First-principles data

When SnTiBr6 in Fm-3m is calculated with GGA-PBEsol, the computed band-gap energy is 1.26 eV.

When ZnGeTe in P3m1 (at the lattice parameters of HgGeTe) is calculated with HSE, the computed band-gap energy is 0.00 eV.

When Cs2TaCl6 in P-3m1 (on the lattice of Cs2TaBr6) is calculated with MS-PBEl, the computed band-gap energy is 0.00 eV.

When PbSi5Ge6 in C222 is calculated with GFN1-xTB (tight binding), the computed band-gap energy is 0.28 eV.